| formula | symmetry | case | method | E_form [eV] |
|---|---|---|---|---|
| SnTiF6 | C2/c | neutral hydrogen at an interstitial site, 48-atom host supercell, chemical potentials taken from the elemental phases | GGA-PBEsol | 0.70 |